Computed values

Task: estimate the DFT (r2SCAN) result for NiPd6Hg5 (P4/nmm) (remark: the magnetic order is undecided).
Answer: largest site-resolved magnetic moment 0.86 μB, net magnetization 0.05 T, magnitude of the spin polarisation of the Fermi-level density of states 28 % and E(lowest non-FM order) − E(FM) 0.0 meV per magnetic atom

Task: estimate the DFT (r2SCAN) result for LiNbFe2SiP (P4/nmm) (remark: the magnetic order is undecided).
Answer: largest site-resolved magnetic moment 2.56 μB, net magnetization 0.71 T, magnitude of the spin polarisation of the Fermi-level density of states 15 % and E(lowest non-FM order) − E(FM) 0.0 meV per magnetic atom

Q: What does DFT-PBEsol give for Fe3CuAl4 (I4/mmm)?
A: The largest site-resolved magnetic moment is 0.66 μB, the net magnetization is 0.08 T and the magnitude of the spin polarisation of the Fermi-level density of states is 54 %.

Q: What does hybrid DFT (HSE06) give for BaCa2MnPHF4 (R3m)?
A: The largest site-resolved magnetic moment is 3.56 μB, the net magnetization is 0.00 T and the E(lowest non-FM order) − E(FM) is -127 meV per magnetic atom.

Q: What does DFT (r2SCAN) give for YZn2MoO6 (P21/c)?
A: The largest site-resolved magnetic moment is 0.36 μB, the net magnetization is 0.00 T and the E(lowest non-FM order) − E(FM) is -1 meV per magnetic atom.

Q: What does r2SCAN+U+rVV10 give for MgCr(CO3)2 (I4/mcm)?
A: The largest site-resolved magnetic moment is 2.87 μB, the net magnetization is 0.00 T and the E(lowest non-FM order) − E(FM) is -237 meV per magnetic atom.

Task: estimate the DFT (r2SCAN) result for MnCo2Ga8 (Cmmm) (remark: the magnetic order is undecided).
Answer: largest site-resolved magnetic moment 2.91 μB, net magnetization 0.00 T, magnitude of the spin polarisation of the Fermi-level density of states 0.00 % and E(lowest non-FM order) − E(FM) -2 meV per magnetic atom

Task: estimate the r2SCAN+rVV10 result for Cu3VS3 (R3c).
Answer: largest site-resolved magnetic moment 1.76 μB, net magnetization 0.20 T, magnitude of the spin polarisation of the Fermi-level density of states 100 % and E(lowest non-FM order) − E(FM) 22 meV per magnetic atom

Task: estimate the DFT (r2SCAN) result for Th2Fe2In (I4/mmm).
Answer: largest site-resolved magnetic moment 2.53 μB, net magnetization 0.45 T, magnitude of the spin polarisation of the Fermi-level density of states 23 % and E(lowest non-FM order) − E(FM) 12.3 meV per magnetic atom

Task: estimate the r2SCAN+U result for NbV2O6 (Pca2_1) (remark: the magnetic order is undecided).
Answer: largest site-resolved magnetic moment 1.48 μB, net magnetization 0.00 T and E(lowest non-FM order) − E(FM) -1 meV per magnetic atom

Task: estimate the DFT (r2SCAN) result for Gd3Nb4O3 (P2_1/m).
Answer: largest site-resolved magnetic moment 6.94 μB, net magnetization 0.00 T, magnitude of the spin polarisation of the Fermi-level density of states 0.00 % and E(lowest non-FM order) − E(FM) -53 meV per magnetic atom

Q: What does r2SCAN+U give for Sr2NiIrO6 (C2/m)?
A: The largest site-resolved magnetic moment is 1.68 μB and the E(lowest non-FM order) − E(FM) is -10 meV per magnetic atom.